Calculations on a (10-10) film of Sc3Ru2Ir (about 8 Å thick ({211} on the underlying cubic axes), with Pt for the outermost Ir) with MS-PBEl yield a calculated band gap E<sub>g</sub> of 0.00 eV.
With HSE06 hybrid DFT, we obtain for CdO in P3m1 a calculated widest DOS gap near the Fermi level E<sub>F</sub> of 1.069 eV and a calculated energy gap between occupied and unoccupied states of 1.069 eV. Experimentally, CdO (phase not stated) has a band gap of 0.84 eV (100 K, indirect, thermoreflectance).
Calculations on the (100) facet of tetragonal Ir<sub>2</sub>EuSi<sub>2</sub> in #139 (4.1 Å film) with DFT (PBEsol) yield a surface energy of 2.05 J/m2.
Calculations on PbCd3SeS3 in Cm with DFT (PBEsol) yield a G<sub>Hill</sub> of 12.67 GPa, an isotropic Young's modulus in the Voigt–Reuss–Hill (VRH) scheme of 34.27 GPa, a highest Gamma-point phonon wavenumber of the calculated cell of 306.6 cm⁻¹, an enthalpy of mixing ΔH<sub>mix</sub> from the Cm end members PbCd<sub>3</sub>S<sub>4</sub> and PbCd<sub>3</sub>Se<sub>4</sub> of -0.824 meV/atom, a Poisson's ratio (Voigt–Reuss–Hill average) of 0.352 and a v<sub>L</sub> (polycrystal) of 3.115 km s⁻¹.
With DFT-LDA, we obtain for trigonal Ga<sub>2</sub>Zn<sub>2</sub>MgBa in #164 (remark: doubtful: it includes the strain energy of another functional's geometry) an enthalpy of formation of -0.31 eV/atom.
Calculations on rhombohedral Rh<sub>6</sub>Ir<sub>2</sub>CaSr<sub>3</sub> in #160 with r2SCAN meta-GGA yield a N(E) within ~0.4 eV of E<sub>F</sub> of 0.953 states/eV per atom and an enthalpy of mixing ΔH<sub>mix</sub> from the R-3m end members Ca<sub>2</sub>IrRh<sub>3</sub> and Sr<sub>2</sub>IrRh<sub>3</sub> of 2.276 meV/atom.
Calculations on Pb replacing Sb (PbSb) in tetragonal Sr<sub>2</sub>Sb in #139 (1 in 10) with DFT-LDA (remark: doubtful) yield a net μ<sub>spin</sub> per cell of 0.000 μB and a max. atomic spin moment m<sub>s</sub> of 0.000 μB.
Calculations on the (10-10) facet of trigonal Al<sub>3</sub>Ru<sub>6</sub>NbTi<sub>2</sub> in #164 (7.4 Å film) with optPBE-vdW yield a calculated band gap E<sub>g</sub> of 0.00 eV.
With r2SCAN meta-GGA, we obtain for Ru replacing Al (RuAl) in cubic Al<sub>2</sub>Pd in #225 (1 in 32) a cell length a of 5.898 angstrom, a mean dopant-site bond length (CN = 4) of 2.615 angstrom and a relative change in volume per atom of -0.181 %.
Calculations on a neutral Pd-on-Bi antisite defect (PdBi) in tetragonal BiPdMg<sub>2</sub> in #123 (32-atom cell, from the pure elements) with MS1 (remark: doubtful: it includes the strain energy of another functional's geometry) yield an E<sub>form</sub> of -0.79 eV.
Calculations on a sheet of monoclinic Mo<sub>2</sub>SeTe<sub>3</sub> in #10 (2 layers) with r2SCAN+rVV10 yield a hole effective mass (harmonic mean over directions) of 0.636 m₀.
With r2SCAN+D3(BJ)-ATM+SOC, we obtain for Pt5Sn2 in P4/mmm a N(E) within ~0.4 eV of E<sub>F</sub> of 0.273 states/eV per atom.